DFT results

Q: What does rev-vdW-DF2 give for an adlayer of vtms on Al/Cu-terminated θ-CuAl2(101) (1.88 nm² cell, vtms: vinyltrimethylsilane, SiC5H12)?
A: The work function (0.5 per nm²) is 4.41 eV, the mean Bader charge per adsorbate (0.5 per nm²) is -1.28 e, the work function (1.1 per nm²) is 4.27 eV, the mean Bader charge per adsorbate (1.1 per nm²) is -1.28 e, the work function (1.6 per nm²) is 4.23 eV and the mean Bader charge per adsorbate (1.6 per nm²) is -1.28 e.

Task: estimate the PBEsol on rescaled r²SCAN geometries result for a suspended (110)-oriented film, 0.22 nm in thickness, of Ru$_{2}$Al$_{3}$ (I4/mmm) (1-atom-thick layer) (remark: this method missed its lab check on elements' work functions).
Answer: work function 4.72 eV

Task: estimate the RPBE on rescaled r²SCAN geometries result for a suspended (110)-oriented film, 1.16 nm in thickness, of Al$_{2}$Sc (Fd-3m) (9 atomic planes, top and bottom surfaces terminated by aluminum) (remark: this method missed its lab check on elements' work functions).
Answer: work function 4.26 eV

Q: What does RPBE//r²SCAN+rVV10 give for initially bare Rh(100), after adsorbing 10.5 I per nm² (1.15 nm² cell) (remark: a rebuilt layer, which a real surface needn't reach; r2SCAN+rVV10 missed its lab check on level shifts; r2SCAN+rVV10's magnetism here may be an artefact)?
A: The work function is 5.38 eV and the change in work function from the unmodified surface is 0.45 eV.

Task: estimate the PBEsol on rescaled r²SCAN geometries result for an unsupported nanowire of diameter 0.86 nm with its axis along [110], made of Al$_{3}$Ti (I4/mmm) (D0_22, 20-atom repeat unit (Al$_{15}$Ti$_{5}$)) (remark: this method missed its lab check on elements' work functions).
Answer: work function 4.02 eV

Task: estimate the DFT-r2SCAN result for a suspended (101)-oriented film, 0.78 nm in thickness, of Ta$_{2}$Si (I4/mcm) (slab of 12 atomic layers cleaved to leave Ta 0.34 Å above the underlying Si plane on each face) (remark: this method missed its lab check on elements' work functions).
Answer: work function 4.04 eV

Q: What does rev-vdW-DF2//r²SCAN+rVV10 give for S-covered W(110) at a coverage of 14.2 S atoms/nm², starting from the clean surface (simulation cell with a 0.85 nm² cross-section parallel to the surface) (remark: a rebuilt layer, which a real surface needn't reach; r2SCAN+rVV10 missed its lab check on level shifts)?
A: The work function is 6.37 eV and the change in work function from the unmodified surface is 1.37 eV.

Q: What does DFT-r2SCAN give for an unsupported nanowire of diameter 0.59 nm with its axis along [0001], made of Ni$_{2}$Al$_{3}$ (P-3m1) (Al$_{6}$Ni$_{4}$ per period, 10 atoms in total) (remark: this method missed its lab check on elements' work functions; counted from a Fermi level inside its gap)?
A: The work function is 4.39 eV.

Q: What does rev-vdW-DF2 give for the (110) facet of RuAl, Al/Ru-terminated, with adsorbed NH$_{2}$ (1.01 nm² of surface per periodic cell)?
A: The work function (7.9 per nm²) is 2.78 eV, the mean Bader charge per adsorbate (7.9 per nm²) is -0.53 e, the work function (9.9 per nm²) is 2.51 eV, the mean Bader charge per adsorbate (9.9 per nm²) is -0.56 e, the work function (11.8 per nm²) is 2.49 eV and the mean Bader charge per adsorbate (11.8 per nm²) is -0.58 e.

Task: estimate the RPBE on rescaled r²SCAN geometries result for a free-standing 0.46 nm thick (100) film of Nb3Al (Pm-3n) (3 atomic layers, both faces Al/Nb-terminated) (remark: this method missed its lab check on elements' work functions).
Answer: work function 4.04 eV

Task: estimate the r²SCAN+rVV10 result for Br-covered Ag(111) at a coverage of 3.5 Br atoms/nm², starting from the clean surface (simulation cell with a 0.86 nm² cross-section parallel to the surface) (remark: this method missed its lab check on level shifts).
Answer: work function 5.33 eV and change in work function from the unmodified surface 0.82 eV

Task: estimate the RPBE//r²SCAN+rVV10 result for the surface formed by adsorbing 28.3 F per nm² on clean NiSi(010) (Miller indices in the Pnma cell whose shortest axis is b) (simulation cell with a 1.13 nm² cross-section parallel to the surface) (remark: a rebuilt layer, which a real surface needn't reach; the starting surface has a lower form).
Answer: work function 6.12 eV and change in work function from the unmodified surface 1.57 eV